DFT results

Rb2LiTlTe2 (Ibam, no. 72) by r2SCAN+rVV10 shifted to the HSE06 gap → computed onset energy in excess of the band gap E_g 0.47 eV, direct optical absorption onset E_onset at 10 μm⁻¹ 2.49 eV, linear absorption coefficient (direct transitions, 589 nm) 0.42 per μm, ideal solar cell efficiency for a 0.5 μm thick absorber with direct absorption only 16.7 %
Y4SiPS2 (P2/m, no. 10) by r2SCAN → bulk elastic modulus 84 GPa
CaPdO(AsO4) (P-1, no. 2) by r2SCAN → average Bader volume of Ca 11.9 Å³, average Bader volume of Pd 13.7 Å³, average Bader volume of As 7.8 Å³, average Bader volume of O 13.5 Å³
HgBeTe2 (Pmc2_1, no. 26) by r2SCAN+SOC → r2SCAN band gap with spin-orbit coupling 0.76 eV
Zn2Ti3O8 (R-3m, no. 166) by r2SCAN → mean atomic volume 11 Å³ per atom
AgGaAl4 (P21/m) by r2SCAN → average Bader volume of Ag 20.1 Å³, average Bader volume of Ga 19.4 Å³, average Bader volume of Al 14.7 Å³
BiMnPaO6 (P312) by r2SCAN+U → hole effective mass in the ab plane 1.8 m_e, m*_h,∥c 1.1 m_e
CuGaI2Br2 (C2) by r2SCAN+rVV10 → hole mass along the a-axis 0.96 m_e, hole effective mass along the b axis 4.8 m_e, out-of-plane hole effective mass (⊥ ab) 12 m_e
Y2FeZnC (P4/mmm) by r2SCAN → d ln M/d ln V 1.28, bulk modulus under hydrostatic loading 93.2 GPa
EuNpO4(OH)·H2O (P-1) by r2SCAN → occupation n_5f per Np atom 3.7, DOS-weighted average of E − E_F over occupied Np 5f states -2.07 eV, occupation n_2p per O atom 4.6, DOS-weighted average of E − E_F over occupied O 2p states -3.33 eV, occupation n_1s per H atom 0.3, DOS-weighted average of E − E_F over occupied H 1s states -7.63 eV
ZrRhCu (Cmcm, no. 63) by r2SCAN → Zr 4d projected DOS at the Fermi level (states/eV per Zr atom) 1.04, Rh 4d projected DOS at the Fermi level (states/eV per Rh atom) 0.26, Cu 3d projected DOS at the Fermi level (states/eV per Cu atom) 0.16
FePt2Cu2 (C2/m) by r2SCAN → ρ × λ (worst axis) 12.9 ×10⁻¹⁶ Ω m², transport spin polarization P_t 48 %
Ti2NbNi2Al5 (P4/mbm) by r2SCAN (remark: metallic, and in good metals electrons carry most of the heat) → bulk-to-shear modulus ratio 1.75, v_l 7.19 km/s, transverse speed of sound 4.09 km/s, Debye-averaged speed of sound 4.55 km/s, Debye temperature 553 K, minimum lattice thermal conductivity 1.4 W/m·K
C4H6ClN3O5 (Pca2_1, no. 29) by r2SCAN+rVV10 → m*_DOS (electrons) 7.8 m_e, effective density of states in the conduction band at 300 K 5.4e+20 cm⁻³, energy difference between the first and second conduction bands 0.00 eV, hole effective mass 16 m_e, DOS effective mass m*_DOS (holes) 16 m_e, effective density of states in the valence band at 300 K 1.6e+21 cm⁻³
CaPdAu11 (C2/m, no. 12) by r2SCAN → ε_2^inter(0.5 eV) 60, ε_2^inter(0.75 eV) 48, ε_2^inter(1 eV) 41, ε_2^inter(1.25 eV) 25, ε_2^inter(1.5 eV) 17, ε_2^inter(2 eV) 12
ZnB2O4 (C2/c, no. 15) by HSE06 → computed smallest direct band-gap energy E_g,dir 6.80 eV, computed band gap including spin-orbit coupling 6.54 eV